Calculated properties

[r2SCAN] InGaZnO4 (P2/m), interstitial H next to interstitial O, Ga and Zn ordered in rows, charge +1, C1 symmetry, local vibrational mode: the 2nd highest of 4, a bend or wag of H across its bond to O: harmonic vibrational frequency = 1055 cm-1, harmonic wavenumber with deuterium substituted for the hydrogen atom of the defect = 770 cm-1, harmonic vibrational frequency with ¹⁸O substituted for ¹⁶O at an O site 0.99 Å from the defect H atom = 1053 cm-1
[HSE06-D3(BJ)//r2SCAN+rVV10 with a CCSD(T) cluster correction] β-Si3N4(0001) with 6.0 NH2 and 6.0 NH per nm², etch step (*N)2(*NH)SiF + HF(g) → (*N)2SiF2···*NH2 (HF adding across the Si-N back bond (to *NH); biaxially strained by -2%), 1.44 nm² cell (remark: r2SCAN+rVV10 missed its lab check on barriers; a lower path may exist): E(TS) − E(adsorbed reactants) = 1.40 eV, relative TS energy (separated reactants = 0) = 0.98 eV, reverse activation energy = 0.66 eV